Simulation summary

With mBJ, we obtain for a neutral F interstitial defect (Fᵢ) in MgCdZn₄O₆ in P1 (supercell of 24 atoms) a computed largest eigenvalue gap in the neighborhood of the Fermi level of 2.627 eV and a computed energy of the lowest unoccupied state relative to the highest occupied state of 0.000 eV.
Calculations on lithium niobite in P6₃/mmc (+1% biaxial strain in the (0001) plane) with PBE yield a computed largest eigenvalue gap in the neighborhood of the Fermi level of 1.566 eV and a computed energy of the lowest unoccupied state relative to the highest occupied state of 1.566 eV.
Calculations on Pb substituting for Al (site 3 of 5) in GaAl5P3As3 in P3m1 (1 in 20) with r2SCAN+rVV10 yield a computed largest eigenvalue gap in the neighborhood of the Fermi level of 0.764 eV and a computed energy of the lowest unoccupied state relative to the highest occupied state of 0.000 eV.
Calculations on a neutral Cs vacancy defect (VCs) (14-fold site) in Cs₂Na₂TeS in P4mm (supercell of 24 atoms) with LAK yield a computed largest eigenvalue gap in the neighborhood of the Fermi level of 2.577 eV and a computed energy of the lowest unoccupied state relative to the highest occupied state of 0.000 eV.
With LDA, we obtain for 2H-AuAlO₂ in P6₃/mmc a computed largest eigenvalue gap in the neighborhood of the Fermi level of 0.743 eV and a computed energy of the lowest unoccupied state relative to the highest occupied state of 0.743 eV.
With HSE06, we obtain for a neutral S vacancy in 2H-WS2 in P63/mmc (under +2% of biaxial strain in the (0001) plane, 24-atom cell) a computed largest eigenvalue gap in the neighborhood of the Fermi level of 0.748 eV and a computed energy of the lowest unoccupied state relative to the highest occupied state of 0.748 eV. Measurements on undoped WS2 (P63/mmc) find a band gap of 1.35 eV (indirect).
Calculations on gamma-Ge3N4 in Fd-3m with HSE06@PBE yield a computed largest eigenvalue gap in the neighborhood of the Fermi level of 3.332 eV and a computed energy of the lowest unoccupied state relative to the highest occupied state of 3.332 eV.
Calculations on a neutral Li vacancy defect (VLi) in NaLiCl₂ in P4/mmm (supercell of 32 atoms) with AM05 yield a computed largest eigenvalue gap in the neighborhood of the Fermi level of 5.894 eV and a computed energy of the lowest unoccupied state relative to the highest occupied state of 0.000 eV.